Crystal; System; Theory; Remark; Reaction energy ΔE for taking up the ligand [eV]
α-Al2O3 (0001), clean surface; reaction Al(CH3COO)2* + CH3COOH(g) → Al(CH3COO)3* + H* (on O) at a top Al atom (originally bonded to 3 O), A = 1.37 nm² per surface cell; r²SCAN+rVV10; "not checked against measurements; a state may be metastable"; -2.48
amorphous-state ZrF4; reaction Zr* + F* + SiCl4(g) → ZrCl* + SiFCl3(g) at a top Zr atom (originally bonded to 6 F), A = 1.39 nm² per surface cell; HSE06-D3(BJ)//r²SCAN+rVV10; "not checked against measurements; one site of one small amorphous model"; -0.25
clean bixbyite Y2O3(111); reaction Y(acac)2* + Hacac(g) → Y(acac)3* + H* (on O) at a top Y atom (originally bonded to 5 O), A = 1.94 nm² per surface cell; rev-vdW-DF2//r²SCAN+rVV10; "not checked against measurements; a state may be metastable"; -1.78
NiCl2(10-14) with one added NiCl2 unit; reaction Ni* + Cl* + Hhfac(g) → Ni(hfac)* + HCl(g) at the added Ni atom (originally bonded to 4 Cl), A = 1.44 nm² per surface cell; rev-vdW-DF2//r²SCAN+rVV10; not checked against measurements; -0.47
LaF3(0001) slab; reaction La(C2H5)2* + F* + Zn(C2H5)2(g) → La(C2H5)3* + ZnF(C2H5)(g) at a top La atom (originally bonded to 9 F), A = 1.33 nm² per surface cell; RPBE//r²SCAN+rVV10; "not checked against measurements; a state may be metastable"; 2.95
α-AlF3(01-12) at the pentacoordinated surface site; reaction Al* + PMe3(g) → Al(PMe3)* at a top Al atom (originally bonded to 5 F), A = 1.92 nm² per surface cell; ωB97M-V//r²SCAN+rVV10; not checked against measurements; -2.06
GaF3(01-12) with one added GaF3 unit; reaction GaCl2* + F* + HCl(g) → GaCl3* + HF(g) at the added Ga atom (originally bonded to 6 F), A = 2.01 nm² per surface cell; rev-vdW-DF2//r²SCAN+rVV10; not checked against measurements; -0.10
amorphous HfO2 with 6.7 F per nm²; reaction Hf(hfac)* + F* + Hhfac(g) → Hf(hfac)2* + HF(g) at a top Hf atom (originally bonded to 5 F and 1 O), 1.19 nm² cell; rev-vdW-DF2//r²SCAN+rVV10; "not checked against measurements; a state may be metastable; crowded by its periodic images; one patch of a glass that a learned potential made; the surface is metastable, as it has a lower form"; -0.04
YF3(010) slab; reaction Y* + F* + H2(g) → YH* + HF(g) at a top Y atom (originally bonded to 8 F), A = 1.66 nm² per surface cell; RPBE//r²SCAN+rVV10; not checked against measurements; 2.18
fivefold-coordinated site on ScF3(100); reaction Sc* + F* + Hacac(g) → Sc(acac)* + HF(g) at a top Sc atom (originally bonded to 5 F), A = 1.62 nm² per surface cell; ωB97M-V//r²SCAN+rVV10; not checked against measurements; -0.99
HfF4(100) slab; reaction Hf(NMe2)* + F* + Ga(NMe2)3(g) → Hf(NMe2)2* + GaF(NMe2)2(g) at a top Hf atom (originally bonded to 6 F), A = 1.52 nm² per surface cell; rev-vdW-DF2//r²SCAN+rVV10; "not checked against measurements; a state may be metastable"; 0.31
InF3(01-12) slab; reaction In* + F* + SiBr4(g) → InBr* + SiFBr3(g) at a top In atom (originally bonded to 6 F), A = 1.17 nm² per surface cell; ωB97M-V//r²SCAN+rVV10; not checked against measurements; -1.04
surface-fluorinated monoclinic ZrO2(-111) (F coverage: 18.0 atoms/nm²); reaction Zr* + F* + HI(g) → ZrI* + HF(g) at a top Zr atom (originally bonded to already come out onto the surface, 6.4 Å from its site, and has 6 F), for a reconstructed variant of the surface, lateral cell area 1.33 nm²; RPBE//r²SCAN+rVV10; "not checked against measurements; the surface has many rebuilt forms, and lower ones may exist; the surface is metastable, as it has a lower form"; 0.50
BaF2(111) slab; reaction Ba* + F* + Sn(acac)2(g) → Ba(acac)* + SnF(acac)(g) at a top Ba atom (originally bonded to 7 F), A = 1.48 nm² per surface cell; HSE06-D3(BJ)//r²SCAN+rVV10; not checked against measurements; -0.04
HfF4(100) slab; reaction Hf* + F* + Zn(C2H5)2(g) → Hf(C2H5)* + ZnF(C2H5)(g) at a top Hf atom (originally bonded to 6 F), A = 1.52 nm² per surface cell; HSE06-D3(BJ)//r²SCAN+rVV10; not checked against measurements; 0.87
amorphous-state AlOF; reaction Al* + F* + HCl(g) → AlCl* + HF(g) at a top Al atom (originally bonded to 4 F and 2 O), for a reconstructed variant of the surface, lateral cell area 1.39 nm²; HSE06-D3(BJ)//r²SCAN+rVV10; "not checked against measurements; one site of one small amorphous model"; 0.11
F-terminated β-Ga2O3(010) (11.6 F/nm²); reaction Ga(CH3)* + F* + Al(CH3)3(g) → Ga(CH3)2* + AlF(CH3)2(g) at a top Ga atom (originally bonded to 3 F and 2 O), A = 1.37 nm² per surface cell; HSE06-D3(BJ)//r²SCAN+rVV10; "not checked against measurements; a state may be metastable; the surface is metastable, as it has a lower form"; -0.10
fluorinated wurtzite ZnO(10-10), with 11.9 F per nm²; reaction Zn* + F* + H(Me2amd)(g) → Zn(Me2amd)* + HF(g) (Me2amd = N,N'-dimethylacetamidinate) at a top Zn atom (originally bonded to 4 F and 1 O), 1.34 nm² cell; HSE06-D3(BJ)//r²SCAN+rVV10; "not checked against measurements; the surface is metastable, as it has a lower form"; -0.47
CoCl2(10-14); reaction Co* + TMEDA(g) → Co(TMEDA)* (TMEDA = tetramethylethylenediamine) at a top Co atom (originally bonded to 5 Cl), 1.49 nm² cell; HSE06-D3(BJ)//r²SCAN+rVV10; not checked against measurements; -1.54
MgF2(110) slab; reaction Mg* + NH3(g) → Mg(NH3)* at a top Mg atom (originally bonded to 5 F), A = 1.58 nm² per surface cell; r²SCAN+rVV10; not checked against measurements; -1.41
MgCl2(10-14) slab; reaction Mg(hfac)* + Cl* + Hhfac(g) → Mg(hfac)2* + HCl(g) at a top Mg atom (originally bonded to 5 Cl), A = 1.56 nm² per surface cell; r²SCAN+rVV10; not checked against measurements; -0.41
CaF2(111) slab; reaction Ca* + F* + SiCl4(g) → CaCl* + SiFCl3(g) at a top Ca atom (originally bonded to 7 F), A = 1.52 nm² per surface cell; r²SCAN+rVV10; not checked against measurements; -0.73
bixbyite-structure In2O3(111) fluorinated to 3.4 F per nm²; reaction InCl* + F* + HCl(g) → InCl2* + HF(g) at a top In atom (originally bonded to 3 O and 3 F), A = 1.78 nm² per surface cell; RPBE//r²SCAN+rVV10; "not checked against measurements; a state may be metastable"; -0.11
fluorinated anatase TiO2(101), with 10.3 F per nm²; reaction Ti(CH3)* + F* + CH4(g) → Ti(CH3)2* + HF(g) at a top Ti atom (originally bonded to 4 O and 2 F), 1.16 nm² cell; rev-vdW-DF2//r²SCAN+rVV10; "not checked against measurements; a state may be metastable"; 2.50
NiF2(110) slab; reaction NiCl* + F* + HCl(g) → NiCl2* + HF(g) at a top Ni atom (originally bonded to 5 F), A = 1.20 nm² per surface cell; HSE06-D3(BJ)//r²SCAN+rVV10; "not checked against measurements; a state may be metastable"; -0.07
surface-fluorinated monoclinic HfO2(-111) (F coverage: 18.3 atoms/nm²); reaction Hf(OCH3)3* + F* + Si(CH3)3(OCH3)(g) → Hf(OCH3)4* + SiF(CH3)3(g) at a top Hf atom (originally bonded to already come out onto the surface, 6.3 Å from its site, and has 6 F), for a reconstructed variant of the surface, lateral cell area 1.31 nm²; rev-vdW-DF2//r²SCAN+rVV10; "not checked against measurements; includes a rearrangement of the surface; the surface has many rebuilt forms, and lower ones may exist; the surface is metastable, as it has a lower form"; -0.27
amorphous HfOF2; reaction HfCl* + F* + SiCl4(g) → HfCl2* + SiFCl3(g) at a top Hf atom (originally bonded to 6 F), 1.39 nm² cell; rev-vdW-DF2//r²SCAN+rVV10; "not checked against measurements; one site of one small amorphous model"; -0.23
MgO (100) surface, no adsorbates; reaction MgCl2* + CO(g) → MgCl2(CO)* at a top Mg atom (originally bonded to 5 O), A = 1.41 nm² per surface cell; RPBE//r²SCAN+rVV10; "not checked against measurements; a state may be metastable"; 0.41
Ni(111) (one adatom); reaction Ni(PF3)* + PF3(g) → Ni(PF3)2* at the added Ni atom (originally bonded to 3 Ni), A = 1.30 nm² per surface cell; rev-vdW-DF2//r²SCAN+rVV10; "not checked against measurements; a state may be metastable"; -1.44